First-principles data

[r²SCAN] cubic TaNiGa(110) (space group F-43m), NM calculation: work function Φ = 4.4 eV
[r²SCAN] antiperovskite Ti3InN: density = 6.13 g cm⁻³, energy above the lowest-energy combination of other phases = 28 meV/atom, cohesive energy of the solid = 5.22 eV/atom, total DOS at the Fermi energy = 0.43 per eV per atom [expt.: density = 6.15 g/cm³ (cubic, X-ray density)]
[r²SCAN] orthorhombic WCo2 (space group Cmcm), NM calculation: calculated bandgap = 0.0 eV
[r²SCAN] hexagonal K(001) (space group P63/mmc): E_surf = 0.1 J m-2 [expt.: K (bcc, Im-3m): mean surface energy = 0.149 J/m²]
[r²SCAN] orthorhombic Fe2Pt3Sn (space group Cmmm): cell volume per atom = 15 Å^3/atom
[PBEsol] HfTaCP (space group P-6m2): enthalpy of formation = -1.0 eV/atom
[r2SCAN+rVV10] trigonal Zn2InPSe2 (space group P3m1): calculated bandgap = 1.4 eV
[r2SCAN+rVV10] nasonite (Ca4Pb6Si6O21Cl2): calculated bandgap = 3.9 eV
[Meep, on r2SCAN] WNiB (space group Pnma), gap: HSE06, wavelength: 365, period: 100, width: 30, height: 180: WGP extinction ratio at 365 nm = 45.5 dB, wire-grid polarizer transmittance at 365 nm = 60 %
[G0W0 with spin-orbit coupling] Zr3GeO8 (space group I-42m): calculated bandgap = 6.2 eV
[r2SCAN+U] rhombohedral ZnNi3O2(SeO3)2 (space group R-3m): cell volume per atom = 12 Å^3/atom
[r2SCAN, from the optical spectrum] tetragonal NbNF (space group P4/mmm): Drude plasma energy ħω_p = 6.07 eV
[Boltzmann equation in PET-OMat, on a structure that the potential relaxed and DFT didn't] antifluorite Li2O, temperature: 300, grain: 20: κl,avg (grain size 20 nm, 300 K, MLIP-BTE) = 11.84 W m-1 K-1
[HSE06] orthorhombic AuSbSe (space group Pca21): n-type Fermi surface complexity factor Nv*K* from HSE06 = 2.3, HSE06 electron effective mass along the lightest direction = 0.17 m₀, effective mass m* of electrons along the axis of largest mass from the HSE06 hybrid functional = 0.53 m₀, minimum vertical separation between the two lowest conduction bands near the CBM (HSE06) = 0.36 eV, assured Fermi surface complexity factor for electrons from HSE06 = 2.3, assured electron density-of-states effective mass (HSE06) = 0.47 m₀
[HSE06] orthorhombic ErWB4 (space group Pbam), temperature: 300: lattice part of the thermal conductivity parallel to c at 300 K (Boltzmann transport theory, HSE06 hybrid DFT) = 46.31 W m-1 K-1
[r²SCAN] trigonal NaLa8LuSi6O26 (space group P3): net magnetization = 0.0 μB/atom
[r2SCAN+U] K2NiF5 (space group P212121): cell volume per atom = 14 Å^3/atom
[r²SCAN] Mg6Pd3Sn (space group Cmmm): B0 = 66 GPa
[r²SCAN] β-WB (space group Cmcm), (130) surface: E_surf = 2.5 J m-2
[HSE06] rhombohedral Li3(O2)F (space group R-3c): calculated bandgap = 5.6 eV
[HSE06] chalcopyrite MgSnAs2 (space group I-42d): enthalpy of formation = -0.4 eV/atom
[DD-r2SCANH with spin-orbit coupling] trigonal TeS (space group P3221): Eg^dir − Eg (DD-r2SCANH) = 0.30 eV
[r²SCAN] hexagonal GaAl5 (space group P63/mmc): cell volume per atom = 16 Å^3/atom
[r²SCAN] monoclinic Ni3Pt7(510) (space group C2/m): E_surf = 1.7 J m-2
[HSE06] monoclinic Cs4Hg3ZnIn2Al2Te12 (space group C2/c): calculated bandgap = 1.9 eV
[the Bethe-Salpeter equation (on r2SCAN's bands)] tetragonal LiSrGaAl2N4 (space group P42/m): lowest singlet exciton binding energy from the Bethe–Salpeter equation = 0.361 eV, energy spacing from the lowest singlet exciton (S1) to the first nondark one = 0.000 meV
[vdW-DF3-opt2] KTa2RuSe3 (space group P21/m): net magnetization = 0.0 μB/atom
[HSE06] monoclinic Cr(SO4)F (space group C2/c): net magnetization = 0.0 μB/atom
[r²SCAN] orthorhombic Al2S3 (space group Imm2): energy above the lowest-energy combination of other phases = 6 meV/atom
[r²SCAN] tetragonal LaFeSi3 (space group I4mm): density = 5.47 g cm⁻³, energy above the lowest-energy combination of other phases = 70 meV/atom, cohesive energy of the solid = 4.99 eV/atom, total DOS at the Fermi energy = 0.45 per eV per atom
[r2SCAN+D4] trigonal Ga3AlTeSe3 (space group P3m1): elastic shear modulus = 17 GPa, Young's modulus (Y) = 43 GPa
[r2SCAN+rVV10] trigonal Pb3Se2S (space group P-3m1): elastic shear modulus = 31 GPa, Young's modulus (Y) = 79 GPa